Simulation summary

Formula & Space group & System & Theory & Remark & Calculated min. direct gap [eV] & observed \\
\hline
PbCdSSe (11-20) & R3m, no. 160 & thickness t = 8.5 Å & PBE0@PBE & - & 3.329 & - \\
InGaAlAs3 (100) & Imm2, no. 44 & thickness t = 4.1 Å & HSE06@PBE & - & 2.138 & - \\
ordered Ga0.5Al0.5N (11-20) & R3m, no. 160 & thickness t = 9.4 Å & HSE06@PBE & - & 3.472 & - \\
CsRb3IrCuC4 (11-20) & P3m1, no. 156 & thickness t = 10.9 Å & HSE06 & - & 0.987 & - \\
ordered MgS0.8Te0.2 & I-4m2, no. 119 & - & HSE06 & - & 2.889 & - \\
PbCdSe2 (100) & Pmn2_1, no. 31 & thickness t = 4.0 Å & HSE06@PBE & - & 1.569 & - \\
orthorhombic YAlO3 & - & - & HSE06@PBE & - & 7.711 & - \\
YInN2 (001) & I4_1/amd, no. 141 & thickness t = 4.6 Å & HSE06 & doubtful: the step to a band edge, which was taken from another method's bands, may not hold here & 0.572 & - \\
HfSiO4 (010) & Cmmm, no. 65 & thickness t = 6.5 Å & HSE06@PBE & - & 3.947 & - \\
CaCd2As2 (11-20) & P-3m1, no. 164 & thickness t = 6.7 Å & HSE06@PBE & - & 0.700 & - \\
Cd3Se2S & Imm2 & (100) surface, 6.5 Å film & r2SCAN & - & 1.924 & - \\
In5AlN6 & P31m, no. 157 & - & HSE06@PBE & - & 1.213 & - \\
Mg2CdZnO4 & P4mm & - & PBE0@PBE & - & 4.381 & - \\
ScAlO3 (11-20) & R3c, no. 161 & thickness t = 7.6 Å & LDA & - & 3.620 & - \\
wurtzite CdS (10-10) & P6_3mc, no. 186 & thickness t = 7.3 Å & PBE0@PBE & - & 3.209 & bulk CdS (P63mc): band gap 2.4 eV (295 K) \\
ordered GaP0.5As0.5 (100) & Pmn2_1, no. 31 & thickness t = 7.9 Å & HSE06@PBE & - & 1.789 & GaP0.5As0.5 (alloy, F-43m): smallest direct gap 2.04 eV (polycrystal, 1e+17 carriers per cm³, 300 K, electroreflectance) \\